TiV$_2$Ta$_3$Ge$_3$ [Amm2] by DFT-PBEsol -> electronic density of states near the Fermi level (within about 0.2 eV) 0.862 states/eV per atom, electron spin polarization in an energy window around E$_F$ 19.05 %, largest local magnetic moment (spin contribution) 0.803 μB
HfCo$_2$P$_2$ [P-3m1] by DFT-r2SCAN -> a-axis lattice constant 3.648 Å, unit cell dimension c 5.918 Å, density 8.723 g/cc, ⟨d$_{NN}$⟩ 2.265 Å
Si$_4$H$_8$N$_2$S$_2$ [C2/c], -3% equibiaxial strain in (100) by rVV10 -> hole effective mass (harmonic mean over directions) 4.164 m0, E(ε) − E(0) 1.740 meV atom⁻¹, average in-plane normal stress (+ tensile, − compressive) -0.707 GPa
ordered Mg$_{0.5}$Zn$_{0.5}$O [R-3m] by DFT-PBEsol -> density 5.294 g/cc, ⟨d$_{NN}$⟩ 2.111 Å, a-axis lattice constant 3.007 Å, unit cell dimension c 14.62 Å, minimum distance from Zn to any other atom 2.141 Å
ordered Sc$_{0.5}$Ga$_{0.5}$N [R-3m], keeping the InGaN$_2$ lattice by DFT-r2SCAN -> theoretical band gap 1.82 eV
C10H10FeN4O10 [P-1], at 1.5 GPa by mTASK -> net magnetization 0.11 μB/atom
ordered MnCl$_{0.5}$I$_{2.5}$ [Amm2] by rev-vdW-DF2 -> electronic density of states near the Fermi level (within about 0.2 eV) 0.660 states/eV per atom, electron spin polarization in an energy window around E$_F$ 84.42 %, largest local magnetic moment (spin contribution) 3.716 μB
HfGeSi$_2$O$_8$ [Pm] by evGW0@PBEsol -> theoretical band gap 4.42 eV